First-principles data

a free-standing (110) film of 7 cation layers cut from tetragonal (P42/nmc) HfO2, indexed on a 3.6 × 3.6 × 5.2 Å cell, bare, held to its symmetry
functional: r2SCAN+rVV10
remark: not checked against measurements; keeps its phase only while its symmetry is held
effective coordination number in cation layer 1 from the surface, averaged over both faces: 4.9
effective coordination number in cation layer 2 from the surface, averaged over both faces: 6.3
effective coordination number in cation layer 3 from the surface, averaged over both faces: 6.6
effective coordination number in cation layer 4 from the surface, averaged over both faces: 6.6

NF$_3$ adsorbed on amorphous Si$_3$N$_4$ (NH$_2$: 4.3 nm⁻², NH: 4.3 nm⁻²), associative (non-dissociative) adsorption at 0.86 nm⁻²
functional: HSE06-D3//r2SCAN+rVV10
remark: not checked against measurements; one small patch, and a learned potential made the glass; the surface is metastable, as it has a lower form; at best metastable, as a reacted form is lower in r2SCAN+rVV10
electronic adsorption energy ΔE$_{ads}$, exothermic negative: -0.19 eV

Ru(0001) + 1.0 Cl nm⁻² (terrace), etch step *RuOCl + *Cl → RuOCl2(g) (the Ru is an adatom, and takes Cl from the terrace), 1.01 nm² surface cell
functional: rev-vdW-DF2//r2SCAN+rVV10
remark: not checked against measurements; its electronic state is in doubt; the open-shell product is less sure
ΔE to the separated products: 5.63 eV
product desorption energy: 4.78 eV

sinoite (Si$_2$N$_2$O), Ni-for-Si substitution, lowest-energy structure taken separately for each charge
functional: DD-r2SCAN
remark: the supercell may bias an open shell's anisotropy; not checked against measurements
strain derivative of the defect formation energy, dE_f/dε, for biaxial tension in the (001) plane, q = -2, E$_F$ at the VBM: -248 meV/%
linear coefficient of E$_f$(ε) for uniaxial stress in the [100] direction, ε > 0 in tension, charge state -2, ε$_F$ at the VBM: -143 meV/%

antiparallel bilayer of MoSe2 on WSe2 sliding from AbA BaB to AbA CbC stacking, stacking notation starts at the bottom, capitals mark anions, common in-plane lattice imposed on the layers
functional: r2SCAN+rVV10
remark: not checked against measurements
energy barrier for sliding out of AbA BaB stacking: 25.41 meV per unit cell
energy barrier per unit area for sliding out of AbA BaB stacking: 2.690 meV/Å²
sliding barrier height (initial stacking AbA CbC): 3.97 meV per unit cell
maximum interlayer shear stress τ$_{max}$ (from AbA BaB stacking): 563 MPa

wurtzite BeO [P6$_3$mc, hexagonal], N-for-O substitution, -1 charge state, 1 × 10²⁰ defects per cm³, excluding scattering by free carriers, isotropic average
functional: HSE06 (partly with r2SCAN force constants) + T-matrix and Boltzmann transport
remark: the same calculation in r2SCAN missed its lab check on dopants that give free carriers; the defect's scattering is probably a little low; the change in the bonds probably reaches beyond the atoms calculated
κ$_L$ at 200 K: 599 W/m·K
κ$_L$ at 400 K: 225 W/m·K
κ$_L$ at 600 K: 138 W/m·K

self-trapped holes (a peroxide at charge +2) in amorphous In-Ga-Zn oxide (In:Ga:Zn = 1:1:4), on atoms within a few Å of an O site at the top of the valence band, originally bonded to Zn at 1.93 Å, Zn at 1.98 Å, Zn at 2.00 Å, Zn at 2.04 Å, Fermi level at the conduction band minimum, against the perfect film
functional: DD-PBE0
remark: a learned potential made the glass; not checked against measurements, and a related check on crystals missed; one site in one model
ΔE$_f$ (charge +2): 4.35 eV

clean CoSi$_2$(111) with the surface stacking sequence Si/Co/Si, C atom (in C4CoO4; bonded to O and Co; C-O 1.14 Å, C-Co 1.78 Å; one of 4 alike) of reacted Co2(CO)8 (split into 2 × C4CoO4 (on Co and Si)), areal coverage of 0.91 per square nanometer
functional: PBEsol ΔSCF on r2SCAN+rVV10 geometries
remark: its lab check passed, but had no case like this; other products may be lower
carbon 1s electron binding energy below the Fermi level after calibration against a single experimental peak: 286.64 eV

substitutional Sn on the Mo site in freestanding 2H-MoSe$_2$ monolayer
functional: r2SCAN+rVV10
remark: such values missed their lab check
ε(-/2-) − E$_v$: 1.67 eV
E$_c$ − ε(-/2-): -0.10 eV
vacuum-referenced (-1/-2) charge transition level: -3.91 eV

[TiOCl$_4$]2− in water, square pyramidal, singlet
functional: ωB97M-V/SMD//B3LYP-D4 with no outer waters
IAO charge on Ti: 1.09 e
average IAO charge per Cl ligand: -0.60 e
O(oxo) IAO charge: -0.67 e

gas-phase reaction SiH3(OEt) → SiH4 + MeCHO
functional: PBE0-D3(BJ)
remark: not checked against measurements
ΔH‡_298K for a single step: 278.4 kJ/mol
molar entropy of activation for one step at 298 K and 1 bar: -5 J/(mol K)

non-polar orthorhombic (Pbcn) HfO2 with N on 6.25% of the anion sites and compensating vacancies on 3.12% of the O sites, variable-cell relaxation to zero stress, Hf$_{32}$O$_{58}$N$_4$ supercell
functional: HSE06 on r2SCAN+rVV10 geometries
remark: not checked against measurements
relative energy with respect to the ferroelectric Pca2_1 phase: 79.2 meV per formula unit

YNiSi [Pnma], r2SCAN structure, axes b < a < c
functional: r2SCAN + Boltzmann transport with a constant relaxation time
remark: this method missed its lab check on Hall coefficients for a constant mean free path; so anisotropic that a polycrystal's value can lie far from the mean
weak-field ordinary Hall coefficient at 295 K with the magnetic field along the a axis: 5.57 ×10⁻¹⁰ m³/C
low-field Hall coefficient R$_0$ for H ∥ b at T = 295 K: -1.07 ×10⁻¹⁰ m³/C
R$_H$ (ordinary, B → 0, B ∥ c, T = 295 K, negative if electron-like): 3.06 ×10⁻¹⁰ m³/C
ordinary Hall effect (OHE) coefficient averaged over orientations at 295 K (weak field, negative for electrons): 2.52 ×10⁻¹⁰ m³/C

amorphous SiO$_2$ film surface with an areal OH density of 4.1/nm², reaction O-[C4H12NSi]* + MoF6 → O-MoF5* + [C4H12NSi]F at a full inhibitor layer of bis(dimethylamino)dimethylsilane (bound by SiMe2(NMe2)2 + H* → SiC4H12N* + C2H7N; 2.1 per nm²), less one molecule per cell,, 1.45 nm² supercell
functional: optB88-vdW//r2SCAN+rVV10
remark: not checked against measurements; its electronic state is in doubt; one patch of a glass that a learned potential made; the reference layer relaxed to a lower form; the slab has a lower form
apparent barrier (transition state vs. separated reactants): 1.46 eV
reaction barrier from the adsorbed state: 2.08 eV

SiBr(ads) on TiSi$_2$(111) (C54 phase, Si termination) with a precoverage of 17.6 Si/nm², surface cell area 1.36 nm²
functional: optB88-vdW//rev-vdW-DF2
remark: the same calculation in rev-vdW-DF2 missed its lab check on clean surfaces; the surface itself rearranges; the layer rearranges into a lower form than its reference; the layer has a lower arrangement that the search missed; the search may have missed a lower arrangement of the layer
formation energy referenced to gas-phase SiH$_4$, HBr and H$_2$: -2.02 eV
shift in adsorption energy vs. the clean surface (positive if weaker): -1.06 eV

gaseous Hf(OiPr)4, name: tetraisopropoxohafnium
functional: ωB97M-V//ωB97X-D3(BJ)
proportion of O 2p character in the vertically ionised molecular orbital: 74 %
proportion of C 2p character in the vertically ionised molecular orbital: 14 %
proportion of H 1s character in the vertically ionised molecular orbital: 10 %
root-mean-square radius of the orbital emptied on vertical ionisation: 2.5 Å

N dangling bond (backed by three Ga) near the interface of Si$_3$N$_4$ on the polar faces of Al$_{0.25}$Ga$_{0.75}$N, 0.9 Å into the Al0.25Ga0.75N from interface 2, the N face, (000-1), of Al0.25Ga0.75N against Si3N4, total charge 0, reaction: N-H + H′2 → N-H′ + HH′
functional: HISS
remark: one path at one site in one model; an end point may not be fully relaxed; more than one step, with one saddle converged; not checked against measurements
energy barrier from the initial state to the transition state: 0.95 eV

Si(001)-(2×1)-H surface, reaction GeH2(g) + H* → GeH3* (insertion in a surface bond) at a surface Si atom, 2.36 nm² surface cell
functional: RPBE//r2SCAN+rVV10
remark: not checked against measurements
energy barrier measured from the adsorbed state: 0.04 eV
apparent activation energy (TS relative to the separated reactants): -0.29 eV
reverse activation barrier E$_a$(rev): 1.37 eV

the reaction MoOCl4* + Al* → MoOCl3* + AlCl* on Mo(321)
functional: rev-vdW-DF2
remark: this method missed its lab check; the path may rise further; only an estimate, as no saddle converged; further bonds break past the saddle
energy barrier measured from the isolated adsorbed reactants: 0.26 eV

a 2-atom Mo cluster on monolayer 1T-HfS2, lowest flat-lying form
functional: r2SCAN+rVV10
d$_{min}$(Mo-Mo) in the cluster: 2.17 Å
closest contact with a surface S atom: 2.39 Å
Bader net charge on the supported cluster (positive = electron-deficient): 1.08 e
Hirshfeld-partitioned net spin moment on the supported cluster: 0.0 μ_B
adhesion energy of the cluster to the support, without cluster relaxation energy (positive = attractive): 3.17 eV

gaseous GeH3Me
functional: PBE0-D3(BJ)
dipole moment: 0.72 D
E(HOMO): -8.91 eV
calculated HOMO–LUMO gap: 8.70 eV
zero point energy: 156.2 kJ/mol
absolute entropy at 298 K (standard state): 269 J/(mol K)
harmonic ν̃ of the most intense IR band: 2141 cm⁻¹

NiAl [Pm-3m], free-standing 1.71 nm diameter [100] nanowire, 56 atoms per repeat, as Al28Ni28, 300 K, current along the wire
functional: PBEsol on rescaled r2SCAN geometries
remark: not checked against measurements
ballistic-limit conductance (chemical potential shift Δμ = -0.2 eV): 23.4 G₀
ballistic-limit conductance (chemical potential shift Δμ = -0.1 eV): 23.8 G₀
ballistic-limit conductance (chemical potential shift Δμ = +0.1 eV): 23.5 G₀
ballistic-limit conductance (chemical potential shift Δμ = +0.2 eV): 23.8 G₀

ZnInGaO4 [R3m], H on O's site, ordered model, (1 Ga + 3 Zn)-coordinated O site, charge +1
functional: PBEsol
on-site IFC of H (softest axis): 2.1 eV/Å²
on-site force constant of H along the intermediate principal axis: 2.9 eV/Å²
largest eigenvalue of the on-site force-constant matrix of H: 3.1 eV/Å²

SiH$_3$/t-WSi$_2$(112), Si-terminated surface, surface cell area 1.24 nm²
functional: rev-vdW-DF2
remark: not checked against measurements
E$_{form}$ per adsorbate (mean, 2.4 nm⁻², reference states SiH$_4$(g), H$_2$(g)): -0.80 eV
E$_{form}$ per adsorbate (mean, 3.2 nm⁻², reference states SiH$_4$(g), H$_2$(g)): -0.79 eV
E$_{form}$ per adsorbate (mean, 4.0 nm⁻², reference states SiH$_4$(g), H$_2$(g)): -0.75 eV
E$_{form}$ per adsorbate (mean, 4.8 nm⁻², reference states SiH$_4$(g), H$_2$(g)): -0.74 eV
E$_{form}$ per adsorbate (mean, 5.6 nm⁻², reference states SiH$_4$(g), H$_2$(g)): -0.63 eV
E$_{form}$ per adsorbate (mean, 6.4 nm⁻², reference states SiH$_4$(g), H$_2$(g)): -0.55 eV